When the etch step (*O)2SiF2 + H2O(g) → (*O)SiF2(OH) + *OH (H2O breaking the Si-O back bond) on amorphous SiO2 with an OH coverage of 4.1 nm⁻² (initial bond lengths at one Si site: Si–F 1.58 and 1.58 Å, Si–O 1.59 and 1.61 Å, cell area 1.45 nm²) is calculated with HSE06-D3(BJ)//r2SCAN+rVV10 (remark: r2SCAN+rVV10 missed its lab check on barriers; one patch of a glass that a learned potential made; one site of one small amorphous model; the reference surface relaxed to a lower form; the surface is metastable, as it has a lower form), the ΔE‡ relative to the adsorbed state is 0.98 eV, the apparent activation barrier relative to the separated reactants is 0.62 eV, the activation barrier in the reverse direction is 0.84 eV and the overall activation energy, taken as the largest climb from any state to a later one is 0.98 eV.